crystal & space group & theory & remark & highest optical phonon frequency at Γ [cm-1] \\
\hline
Au$_3$NbSeTe$_3$ & R3m & PBEsol & without LO-TO splitting & 269 \\